First-principles data

Within PBEsol, B_i at the 1/2⟨110⟩ 60° dislocation in copper (Cu) (No. 225) (b = 1/2⟨110⟩, line direction ⟨110⟩, slip plane (111), defect spacing of 7.6 Å along the line) is found to have a bulk value of the shortest B bond length of 1.93 Å and a Löwdin atomic charge on B (bulk) of -1.52 e.